Simulation summary

## CsF6RbTe (space group No. 143), neutral Li_i, 27-atom simulation cell
DD-RSH-CAM results
computed energy of the lowest unoccupied state relative to the highest occupied state: 4.716 eV
total magnetization of the cell: 1 μ_B
maximum local spin moment: 0.635 μ_B

## Mo3Te4 (space group No. 148), Au_Mo, 1/12 substitution
HSE06 results
computed energy of the lowest unoccupied state relative to the highest occupied state: 0.000 eV

## As3Ga4In4Sb5 (space group No. 25), S_As (site 3 of 3), 1/6 substitution
HSE06 results
computed energy of the lowest unoccupied state relative to the highest occupied state: 0.000 eV

## CrO8SbSc2 (space group No. 65), neutral Sb_Sc, 24-atom simulation cell
DSH results
computed energy of the lowest unoccupied state relative to the highest occupied state: 2.632 eV
total magnetization of the cell: 4 μ_B
maximum local spin moment: 2.312 μ_B

## Ga11In6Sb18Ti (space group No. 1)
optPBE-vdW results
remark: doubtful: the moment doesn't fit the electron count, so bands are partly filled on this k-mesh
computed energy of the lowest unoccupied state relative to the highest occupied state: 0.000 eV

## PtSiTi (space group No. 62), Nb_Ti, 1/8 substitution
r2SCAN results
computed energy of the lowest unoccupied state relative to the highest occupied state: 0.000 eV

## Sr3Sn2O7 (space group Cmcm), Ge substituting for O (site 1 of 4), 1 in 14
HISS results
computed energy of the lowest unoccupied state relative to the highest occupied state: 1.012 eV

## thortveitite (O7Sc2Si2) (space group No. 12), Cr_Si, 1/8 substitution
PBEsol results
computed energy of the lowest unoccupied state relative to the highest occupied state: 1.248 eV

## cubic BaO3Sn, Cu_Sn, 1/7 substitution
HSE06 results
computed energy of the lowest unoccupied state relative to the highest occupied state: 0.000 eV
total magnetization of the cell: 1 μ_B
maximum local spin moment: 0.950 μ_B

## W2Mo2STe7 (space group P3m1), Sn substituting for W (next to 6 Te), 1 in 6
optPBE-vdW results
remark: doubtful: the moment doesn't fit the electron count, so bands are partly filled on this k-mesh
computed energy of the lowest unoccupied state relative to the highest occupied state: 0.000 eV

## ZrRh3B (space group Pm-3m), Ti substituting for Zr, 12.5% Ti
HSE06 results
computed energy of the lowest unoccupied state relative to the highest occupied state: 0.052 eV

## AsIn6PSb4 (space group No. 1), Sn_Sb (site 3 of 4), 1/8 substitution
r²SCAN+D3(BJ) results
computed energy of the lowest unoccupied state relative to the highest occupied state: 0.000 eV

## MgPbSn4Se6 (space group P2/m)
r²SCANh results
remark: doubtful
computed energy of the lowest unoccupied state relative to the highest occupied state: 0.129 eV

## Cd2S2Te3Zn3 (space group No. 8)
PBEsol+D3(BJ) results
computed energy of the lowest unoccupied state relative to the highest occupied state: 0.074 eV

## In6GaP4As3 (space group Cm), Sn substituting for As (next to 4 In), 1 in 9
HSE06 results
computed energy of the lowest unoccupied state relative to the highest occupied state: 0.000 eV

## MgSbSn (space group No. 1), neutral Mg_Sn (site 2 of 2), 24-atom simulation cell
HSE06 results
computed energy of the lowest unoccupied state relative to the highest occupied state: 0.000 eV

## SiSnTe3 (space group No. 2), As_Te (site 2 of 3), 1/18 substitution
HSE06 results
computed energy of the lowest unoccupied state relative to the highest occupied state: 0.000 eV

## InRu2Ta (space group No. 123), Pb_In, 1/8 substitution
r2SCAN results
computed energy of the lowest unoccupied state relative to the highest occupied state: 0.000 eV

## α-O3U (space group No. 164), neutral Va_U, 36-atom simulation cell
r2SCAN results
computed energy of the lowest unoccupied state relative to the highest occupied state: 1.145 eV

## Al3As4In4P3 (space group No. 1), neutral Va_P (site 3 of 3), 42-atom simulation cell
r2SCAN results
computed energy of the lowest unoccupied state relative to the highest occupied state: 0.000 eV

## AuCuSe3Te (space group No. 11), Nb_Te, 1/4 substitution
r2SCAN results
computed energy of the lowest unoccupied state relative to the highest occupied state: 0.000 eV

## BaRh2F12 (space group P-1), neutral Rh vacancy, 30-atom cell
PBE0-1/3 results
computed energy of the lowest unoccupied state relative to the highest occupied state: 1.865 eV
total magnetization of the cell: 9 μ_B
maximum local spin moment: 1.255 μ_B

## Ge7Si5 (space group Pm), neutral Ge vacancy (site 5 of 7), 24-atom cell
r2SCAN results
computed energy of the lowest unoccupied state relative to the highest occupied state: 0.000 eV

## SnH2F2 (space group P21), In substituting for Sn, 1 in 6
GW (G0W0 from r²SCAN) results
computed energy of the lowest unoccupied state relative to the highest occupied state: 2.921 eV